Compound & Symmetry & System & Functional & Remark & Formation energy at the VBM for charge state 0 [eV] & Formation energy at the VBM for charge state -2 [eV] \\
\hline
Ca$_2$P$_2$S$_6$ & P2$_1$/c, monoclinic & Vac$_\text{Ca}$, under the most favorable growth conditions for the defect & r2SCAN with HSE06 band edges & further charges may be stable & 2.55 & 4.09 \\